Calculated properties

r2SCAN+rVV10 predicts that Fr2Se3Zr in Cmcm has a shortest Zr–Se bond length of 2.49 angstrom and a shortest Fr–Se bond length of 3.66 angstrom. r2SCAN predicts that LaO11Ta3Ti in C2 has a shortest Ti–O bond length of 1.85 angstrom, a shortest Ta–O bond length of 1.90 angstrom and a shortest La–O bond length of 2.43 angstrom. r2SCAN+rVV10 gives C16H6F10N2 in P-1 a shortest C–H bond length of 1.09 angstrom, a shortest C–N bond length of 1.28 angstrom and a shortest C–F bond length of 1.33 angstrom. r2SCAN gives GaO13Pb4Sb3 in R3m a shortest Sb–O bond length of 1.95 angstrom, a shortest Ga–O bond length of 2.00 angstrom and a shortest Pb–O bond length of 2.27 angstrom. r2SCAN predicts that AmFrN3O11 in R-3c has a shortest N–O bond length of 1.22 angstrom, a shortest Am–O bond length of 1.72 angstrom and a shortest Fr–O bond length of 3.26 angstrom. r2SCAN+rVV10 predicts that S2Se2VY in P-1 has a shortest V–S bond length of 2.15 angstrom, a shortest V–Se bond length of 2.23 angstrom and a shortest Y–S bond length of 2.76 angstrom. r2SCAN gives Cs2F6K3Tl in C2/m a shortest K–F bond length of 2.65 angstrom, a shortest Tl–F bond length of 2.82 angstrom and a shortest Cs–F bond length of 2.90 angstrom. r2SCAN gives Na14LiBa14N6 in Fm-3m a shortest Ba–N bond length of 2.45 angstrom, a shortest Li–N bond length of 2.62 angstrom and a nearest-neighbour Na–Na distance of 3.66 angstrom. r2SCAN predicts that hieratite (potassium fluorosilicate) has a shortest Si–F bond length of 1.70 angstrom and a shortest K–F bond length of 2.86 angstrom. r2SCAN predicts that Ru2RhPt in Pmma has a nearest-neighbour Ru–Ru distance of 2.63 angstrom and a shortest Rh–Pt bond length of 2.70 angstrom. r2SCAN+rVV10 predicts that Cs2La2PaS6 in C2/m has a shortest Pa–S bond length of 2.74 angstrom, a shortest La–S bond length of 2.89 angstrom and a shortest Cs–S bond length of 3.52 angstrom. r2SCAN predicts that YNiIr2Al4 in R-3m has a shortest Ni–Al bond length of 2.42 angstrom, a shortest Ir–Al bond length of 2.51 angstrom and a shortest Y–Al bond length of 3.04 angstrom.